Computed values

Calculations on an In atom (bonded to 6 O; 2.60 Å from the defect) at interstitial H (charge +1; as a hydroxyl; nearest metals In at 2.3 Å, In at 2.5 Å, In at 2.6 Å, Ga at 2.6 Å and In at 3.2 Å) in amorphous oxide with a metal composition of In:Ga:Zn = 5:1:3 with r2SCAN (remark: not checked against measurements; a learned potential made the glass; without the cell's charged background, about 0.2 eV higher per unit of positive charge; with the core hole its sign may differ) yield an In 1s binding energy shift without final-state effects, relative to the In average in the defect-free film of 0.14 eV and an initial-state chemical shift of the In 1s XPS binding energy from the same atom's defect-free value of 0.35 eV. With LAK on r2SCAN geometries, we obtain for an O atom (bonded to 3 In and 1 Zn; 2.88 Å from the defect) at interstitial H (charge +1; as a hydroxyl; nearest metals In at 2.4 Å, Zn at 2.5 Å, In at 2.6 Å, Zn at 2.9 Å and In at 3.2 Å) in amorphous In-Zn oxide (In:Zn = 5:1) (remark: such values missed their lab check; a learned potential made the glass) a C_Q(¹⁷O) of 1.48 MHz. Calculations on interstitial H in amorphous In-Ga oxide (In:Ga = 3:1) (180-atom sample no. 5) with HISS (remark: a learned potential made the glass; not checked against measurements) yield an E_CBM − ε(+1/-1) for the lowest-energy site at each q (hydride only at q = -1) of -0.84 eV and a defect level +1/-1 below EC (positive = below the CBM), with each charge state at its minimum-energy site of -0.50 eV. Calculations on trichloro(propyl)silane adsorbed on amorphous SiO₂ surface with an OH density of 4.1 nm⁻² (1.45 nm² surface unit cell) with transition-state theory on HSE06-D3(BJ)//r2SCAN+rVV10 (remark: not checked against measurements; one patch of a glass that a learned potential made; the slab has a lower form) yield an Arrhenius Ea for molecular desorption at 250 °C of 0.87 eV, a log10 of the first-order rate constant for molecular desorption in s⁻¹ at 150 °C of 7.2, a log10 of the first-order rate constant for molecular desorption in s⁻¹ at 250 °C of 9.3, a log10 of the first-order rate constant for molecular desorption in s⁻¹ at 350 °C of 10.6 and a log10 of the first-order rate constant for molecular desorption in s⁻¹ at 450 °C of 11.5. Calculations on the etch reaction 1/2 Ga2O3(s) + 3 HCl(g) + PMe3(g) → GaCl3(PMe3)(g) + 1.5 H2O(g) of periodic bulk crystal of Ga₂O₃ (space group C2/m) with ωB97M-V//r2SCAN+rVV10 (remark: only r2SCAN+rVV10 has a lab check's verdict) yield a ΔE_rxn per atom removed (overall reaction) of -1.51 eV. With r2SCAN with HSE06 band edges, we obtain for substitutional Nb in Ge (under the most favourable growth conditions for the dopant, Δμ_Nb = -0.98 eV and Δμ_Ge = 0 eV relative to the elemental phases) (remark: an unsure finite-size correction; not checked against measurements) a formation energy (charge +1, Fermi level at VBM) of 3.87 eV, a formation energy (charge 0, Fermi level at VBM) of 4.06 eV, a formation energy (charge -1, Fermi level at VBM) of 4.56 eV, a formation energy (charge -2, Fermi level at VBM) of 5.21 eV and a formation energy with the Fermi level at midgap of 4.06 eV. With rev-vdW-DF2, we obtain for SiF3I adsorbed on Ni/Si-terminated NiSi(111) (remark: this method missed its lab check on binding energies) an adsorption Gibbs free energy ΔG_ads(T, p) at T = 200 °C and p = 10 Pa, harmonic approximation of 0.83 eV, an adsorption Gibbs free energy ΔG_ads(T, p) at T = 300 °C and p = 10 Pa, harmonic approximation of 1.07 eV and an adsorption Gibbs free energy ΔG_ads(T, p) at T = 400 °C and p = 10 Pa, harmonic approximation of 1.30 eV. Calculations on PbPt (space group P6₃/mmc) (grain-boundary-free, perfectly rough surfaces (p = 0), orientationally averaged) with r2SCAN + a Boltzmann size-effect model (remark: not checked against measurements; its bulk resistivity comes from a calculation that missed its lab check) yield a resistivity at 295 K for a film thickness of 5 nm of 30.1 μΩ cm, a resistivity at 295 K for a film thickness of 10 nm of 24.1 μΩ cm, a resistivity at 295 K for a film thickness of 20 nm of 21.0 μΩ cm and a resistivity at 295 K for a film thickness of 50 nm of 19.3 μΩ cm. With B3LYP-D4/C-PCM, we obtain for the third intermediate in the aqueous cleavage of the Si-O bond of Si(OH)F2-OSiH3 (a cluster model of SiO2) by HF2⁻ (3 further explicit waters, etchant at 1 mol/L, associative path; at this point: adduct) a Si–O(leaving group) distance of 1.935 angstrom. Calculations on the reaction Nb(N(CH3)2)5* → Nb(CH3NCH2)(N(CH3)2)4* + H* on Si-terminated NbSi2(10-12) with harmonic transition-state theory on RPBE//rev-vdW-DF2 yield a log10 of the reverse reaction rate per site in s⁻¹ at unit coverages and 300 °C of 13.1 and a log10 of the probability of reaction per surface impingement from the gas at 300 °C of -16.5. Calculations on Sr-doped InGaZnO₄ (R3m, 25% of Zn sites substituted, 3.1×10²¹ cm⁻³) (Ga and Zn ordered into separate layers, periodic impurities in the neutral charge state, lattice vectors from r2SCAN before doping, SOC off) with LAK on r2SCAN geometries (remark: not checked against measurements) yield a conduction band velocity normalized to the undoped band's at the level one electron per dopant would reach (corrected for the dopant array's band folding) of 1, a spectral weight of the unfolded conduction band at the hypothetical EF for n = N_dopant of 89 %, a Sr character of the conduction band at the Fermi level corresponding to one electron per dopant of 1.1 % and a projected weight of the undoped conduction band on the atom to be replaced, at the level one electron per dopant would reach of 2.0 %. Calculations on the gas-phase dissociative ionization e⁻ + WF3Cl2 → WF3Cl + Cl⁺ + 2 e⁻ with B2GP-PLYP-D3(BJ)//ωB97X-D3(BJ) (remark: not checked against measurements; a ground state's spin is unsure) yield a thermochemical onset at 0 K of 16.31 eV. Calculations on a Sb dopant on a Hf site in ordered Hf₀.₅Zr₀.₅O₂ (space group Cmmm) with r2SCAN with HSE06 band edges (remark: this method missed its lab check on levels) yield a ZPL (h⁺ capture at q = -1) of 2.97 eV, a reorganization energy for hole capture by the q = -1 defect of 1.10 eV, an avg. phonon energy (h⁺ capture at q = -1) of 68 meV, a lower-bound estimate of the Huang–Rhys parameter S for hole trapping in charge state -1 of 16.2, a classical activation barrier to radiationless hole capture at a centre of charge -1 of 0.80 eV and an emission FWHM at 300 K for hole capture in charge state -1 of 0.69 eV. With harmonic transition-state theory on optB88-vdW//rev-vdW-DF2, we obtain for the reaction Mo(N(CH3)2)4* → Mo(CH3NCH2)(N(CH3)2)3* + H* on Mo(111) (remark: the same calculation in rev-vdW-DF2 missed its lab check on barriers) a log10 of the forward rate constant in s⁻¹ at 200 °C of 11.2, a log10 of the forward rate constant in s⁻¹ at 300 °C of 11.4, a log10 of the forward rate constant in s⁻¹ at 400 °C of 11.6, a log10 of the reverse reaction rate per site in s⁻¹ at unit coverages and 300 °C of 2.6 and a log10 of the probability of reaction per surface impingement from the gas at 300 °C of 0.0. With r2SCAN+rVV10, we obtain for one Ne atom in hydrogenated amorphous silicon carbide (SiC:H) with 42% H (modelled as Si40C44H60) (at one cell's bottleneck, in a ring of 9 Si and 9 C atoms, centred 1.67 Å from the nearest atom of the undisturbed glass, closest contact Ne to H 2.05 Å) (remark: the glass is a bond-switching model) a length of the diffusive jump over the energy barrier of 4.6 angstrom, a maximum net host-atom displacement Δr_max for the jump of 1.7 angstrom, an activation energy for that single hop out of the shallower well (coarser computational settings) of 0.75 eV and a ΔE‡ for that one hop from the deeper to the shallower site (coarser settings) of 0.96 eV. With rev-vdW-DF2//r2SCAN+rVV10, we obtain for bis(ethylcyclopentadienyl)ruthenium adsorbed on a full inhibitor layer of butylphosphonic acid (bound by BuPO3H2 + H* → PC4H10O3* + H2; 5.1 per nm²), less one molecule per cell, on Si(100)-(2×1) with H-Si-Si-H surface dimers (one H per dimer atom) (1.18 nm² surface unit cell) (remark: not checked against measurements) a ΔE_ads for the molecularly adsorbed state (negative = stable) of -0.67 eV. With r2SCAN+rVV10, we obtain for monoclinic ZrO₂ (P21/c) alloyed with Y and Nb at 6.25% and 6.25% of the metal sites, respectively (stress-free, Zr₂₈Y₂Nb₂O₆₄ SQS supercell, one configuration) (remark: not checked against measurements) a minimum pseudocubic lattice parameter of 5.132 angstrom, an intermediate pseudocubic lattice parameter of 5.240 angstrom and a pseudocubic long-axis length of 5.290 angstrom. With PBE0-D3(BJ)/SMD//B3LYP-D4 with no outer waters, we obtain for the reaction [Au(H₂O)₂]⁺ + C₃H₃N₂⁻ ⇌ [Au(C₃H₄N₂)(OH)] + H₂O in water (ligand, in any protonation state: pyrazole) (remark: the same calculation in ωB97M-V/SMD missed its lab check; the method's mean absolute error on like measurements is 8.8 log units) a log K for binding at 25 °C of 29.6. Calculations on the gas-phase reaction BH2(NEt2) → BH3 + EtN=CHMe with CCSD(T)//PBE0-D3(BJ) (remark: not checked against measurements) yield a ΔH(298 K) of reaction of 233.3 kJ/mol. With PBEsol ΔSCF on r2SCAN+rVV10 geometries, we obtain for an I atom (bonded to Si) of intact adsorbed SiH2I2 on CoSi₂(111) without adsorbates, its outer trilayer consisting of one Co plane between two Si planes (surface coverage 0.91 nm⁻²) (remark: not checked against measurements; at best metastable, as a reacted form is lower) a BE(I 3d5/2) + Φ(adsorbate-free surface) − BE(I 3d5/2, I bonded to Si in SiH₂I₂ gas) of -1.12 eV. Calculations on tetrakis(dimethylamido)hafnium adsorbed on a full inhibitor layer of hexafluoroacetylacetone (enol) (bound by Hhfac → C5HO2F6* + ½ H2; 2.7 per nm²) on pristine Cu(111) (1.48 nm² surface unit cell) with rev-vdW-DF2//r2SCAN+rVV10 (remark: not checked against measurements) yield a ΔE_ads for the molecularly adsorbed state (negative = stable) of -0.50 eV. Calculations on an O atom (bonded to 1 In and 2 Zn; to 1 In and 3 Zn without the defect; 3.29 Å from the defect) at interstitial H (charge -1; as a hydroxyl; nearest metals Ga at 2.4 Å, Zn at 2.6 Å, Zn at 2.8 Å, In at 2.9 Å and Ga at 3.0 Å) in amorphous oxide with a metal composition of In:Ga:Zn = 4:2:3 with LAK on r2SCAN geometries (remark: such values missed their lab check; a learned potential made the glass; metals trap two of the electrons, and in HSE06 such forms are almost never as stable as charge +1) yield a C_Q(¹⁷O) of 3.83 MHz. Calculations on the reaction TaH(Cp)* → Ta(Cp)* + H* on Si-terminated TaSi2(10-12) with RPBE//rev-vdW-DF2 yield a transition-state energy relative to the adsorbed reactant of 0.55 eV. With PBEsol, we obtain for polar orthorhombic (Pca21) ZrO₂ with Sc on 6.25% of the cation sites and compensating vacancies on 1.56% of the O sites ((001) thin film under 0% epitaxial strain, equal biaxial, one Zr₃₀Sc₂O₆₃ SQS supercell, single-domain, Cartesian 1 along the longest lattice vector of the polar cell, 3 along +P with fluorite as the zero of polarization) (remark: not checked against measurements) a second-order elastic constant C11 of 353 GPa, a second-order elastic constant C22 of 367 GPa, a second-order elastic constant C33 of 366 GPa, a second-order elastic constant C23 of 126 GPa, a second-order elastic constant C13 of 112 GPa and a second-order elastic constant C12 of 143 GPa. With r2SCAN + harmonic transition-state theory, we obtain for diffusion of interstitial S in TiN (space group Fm3̄m) (at rest S takes a site of N and pushes that atom out, under 1 bar each of H2S and H2, as if the solution stayed dilute and no compound formed) (remark: not checked against measurements; the small cell strains the interstitial, raising its energy; the small cell strains the saddle, raising its energy) a log10 permeability in atoms/(m·s) at 100 °C of -121.5, a log10 permeability in atoms/(m·s) at 400 °C of -58.4 and a log10 permeability in atoms/(m·s) at 800 °C of -29.0. With B3LYP-D4/C-PCM, we obtain for the second transition state in the aqueous cleavage of the Si-N bond of Si(NH2)2F-NHSiH3 (a cluster model of silicon nitride) by HF2⁻ (6 further explicit waters, etchant at 1 mol/L, associative path; at this point: 2 H transfers) a Si–N(leaving group) distance of 1.734 angstrom and a modulus of the imaginary frequency ωi of 662 cm⁻¹. With PBEsol on r2SCAN geometries, we obtain for Sn migration by the interstitial mechanism in Ti2N (space group P42/mnm) (remark: not checked against measurements) a migration barrier Em (∥ [001]) of 0.63 eV, a migration barrier in all three dimensions of 2.30 eV and a highest saddle-point energy along the Sn diffusion path relative to bulk Sn of 6.73 eV. Calculations on diffusion of interstitial C in Al₃Ti (space group I4/mmm) (direction of slowest transport, nearly the same in all directions) with r2SCAN+rVV10 + harmonic transition-state theory on rescaled r2SCAN geometries and vibrations (remark: not checked against measurements) yield a log10 diffusivity (m²/s, T = 100 °C) of -36.3, a log10 diffusivity (m²/s, T = 400 °C) of -22.3, a log10 diffusivity (m²/s, T = 800 °C) of -16.0, an effective activation energy of diffusivity, −kB d(ln D)/d(1/T), at 400 °C of 2.31 eV and a log10 of the diffusion pre-exponential factor D0 (m²/s) at 400 °C of -5.0. Calculations on the gas-phase oxidative addition Ir(acac)(cod) + H2O → IrH(acac)(cod)(OH) (acac: acetylacetonate, cod: 1,5-cyclooctadiene) with ωB97X-D3(BJ) yield an Ir Hirshfeld charge (product) of 0.34 e. With r2SCAN, we obtain for bcc W(110) under a thin melt-quenched Ta layer (layer with 28 atoms nm⁻², mean of 2 structures, cell cross-section 114 Å²) (remark: not checked against measurements; a learned potential made the layer; so thin a layer can crystallize, which makes the result depend on the cell; the samples are probably one ordered structure) a fraction of reflected electrons with conserved in-plane wavevector of 1 and an electron band-switching probability on reflection of 0.02. Calculations on a neutral Cl atom interacting with a neutral Sc atom in vacuum (ΔE = E_pair − ΣE_atom, lowest electronic state identified) with scalar-relativistic r2SCAN (remark: not checked against measurements) yield an interaction energy at a separation of 1 Å of 77.99 eV, an interaction energy at a separation of 1.1 Å of 51.83 eV, an interaction energy at a separation of 1.2 Å of 35.04 eV, an interaction energy at a separation of 1.3 Å of 22.20 eV, an interaction energy at a separation of 1.4 Å of 13.34 eV and an interaction energy at a separation of 1.5 Å of 7.140 eV. With HSE06 on r2SCAN+rVV10 geometries, we obtain for charge-compensated La/Y co-doped polar orthorhombic HfO₂ (Pca2_1) with La on 6.25% and Y on 6.25% of cation sites and vacancies on 3.12% of O sites (fully relaxed at zero stress, one Hf₂₈La₂Y₂O₆₂ special quasirandom structure, uniform switching path that exchanges the polar and spacer layers) a calculated electronic band gap (at the transition state) of 5.30 eV.